DFT results

We ran an optimally tuned hybrid with spin-orbit coupling on Ba7O2H7Cl3 (space group R3m, #160) and found that its calculated E_gap is 2.08 eV.
We ran HSE06 hybrid DFT on MnVO3 (space group P1, #1) and found that its calculated smallest direct band-gap energy Eg,dir is 2.11 eV and its crystal density is 4.97 g cm⁻³.